With MS-PBEl, we obtain for Mn3Nb2Hf in P4/mmm a total magnetic moment per atom of 0.00 μB/atom.
With DFT-LDA, we obtain for InSiP in R3m a hole effective mass (harmonic mean over directions) of 0.180 m_0.
Calculations on IrNb4 in I4/m with SOGGA11 yield an average DOS within approximately ±0.2 eV of the Fermi level of 0.653 states/eV per atom.
With GGA-PBEsol, we obtain for orthorhombic Cu2GeSe3 an average DOS within approximately ±0.2 eV of the Fermi level of 0.152 states/eV per atom.
With PET-MAD-S 1.6 (machine-learned potential), we obtain for InGa2Al2As5 in Imm2 a bulk elastic modulus of 64 GPa.
Calculations on Ta2K3PO9 in P-3m1 with GGA-PBEsol yield a V/N of 11.1 A^3/atom.
Calculations on AlFe2Ti in Fm-3m with rSCAN yield an average DOS within approximately ±0.2 eV of the Fermi level of 0.766 states/eV per atom, a mean Fermi speed of 2.144 10⁵ m/s, a spin polarization P close to the Fermi level of -92.26 % and a maximum local spin moment of 0.787 μ_B.
With vdW-DF-cx, we obtain for Ta2SnO6 in C2/c (remark: doubtful: it includes the strain energy of another functional's geometry) an E_f of -2.80 eV atom⁻¹.
Calculations on SnNi2Sc2 in Cmmm with HSE yield a calculated bandgap energy of 0.00 eV.
Calculations on MgHg2S3 in Immm with MACE-MPA-0 (machine-learned potential) yield a V/N of 20.8 A^3/atom.
With PBEsol+D3(BJ), we obtain for Mg3PBr3 in Pm (remark: doubtful: it includes the strain energy of another functional's geometry) an E_f of -1.20 eV atom⁻¹.
With WC, we obtain for Cu3RhHf2 in P4mm an average DOS within approximately ±0.2 eV of the Fermi level of 0.503 states/eV per atom.